Calculated properties

Compound, Theory, Result
tetragonal TiAl(101) covered by cubic Li(110), r2SCAN+rVV10, interfacial work of separation 1.86 J/m^2; smallest cross-interface atomic separation 2.70 Å; work function difference (Li minus TiAl) -1.10 eV
WSSe monolayer (S side down)/TiN(110) interface, r2SCAN+rVV10, rigid work of separation 1.15 J/m^2; interlayer distance 2.53 Å; work function Φ of the contact 3.06 eV; E_vac(with sheet) − E_vac(without sheet) 0.581 eV
orthorhombic Zn₂SnO₄(010) [spinel (110)] covered by cubic InP(110), r2SCAN+rVV10, interfacial work of separation 1.73 J/m^2; smallest cross-interface atomic separation 2.13 Å; interface dipole potential 0.180 eV
Cu in Ag at 600 K, r2SCAN meta-GGA, segregation free energy at grain boundaries (ΔF_seg) -0.185 eV; segregation energy at the most favourable site -0.310 eV; excess volume per solute atom -5.38 Å³
cubic Ar(111) covered by trigonal Tm₂O₂S(0001), r2SCAN+rVV10, interfacial work of separation 0.173 J/m^2; smallest cross-interface atomic separation 3.75 Å; interface dipole potential 0.169 eV
RhGe in contact with Si(110), r2SCAN with HSE06 band edges, n-type Schottky barrier height 0.627 eV; p-type Schottky barrier height 0.492 eV
cubic LuNiSb(110) deposited on tetragonal SnO₂(110), r2SCAN+rVV10 with HSE06 band edges, band offset VBM(LuNiSb) − VBM(SnO₂) 3.48 eV; band offset CBM(LuNiSb) − CBM(SnO₂) 0.969 eV
rhombohedral Bi₂Se₃(0001) covered by tetragonal BaMoO₄(112), r2SCAN+rVV10, interfacial work of separation 0.395 J/m^2; smallest cross-interface atomic separation 2.31 Å; interface dipole potential -0.345 eV